DFT results

1. defect chalcopyrite manganese thiogallate, Sn_Ga (site 1 of 2), 1 of 10 replaced: LDA total magnetic moment per cell 24 Bohr magnetons, largest local spin magnetic moment μ_spin 4.077 Bohr magnetons
2. AlBMn (C2/m), (010) surface, film thickness 4.4 Å: r²SCAN+rVV10 DOS within ~0.2 eV of EF 0.393 states/eV per atom, spin polarization near the Fermi level -6.13 %, largest local spin magnetic moment μ_spin 2.761 Bohr magnetons
3. Bi2O6SnSr (R3), Pb_Sn, 1 of 4 replaced: DD-r²SCANH theoretical width of the largest electronic gap close to EF 3.662 eV, theoretical energy gap between occupied and unoccupied states 3.662 eV
4. AgF2Ni (R-3m): r²SCAN average volume per atom 15 A^3/atom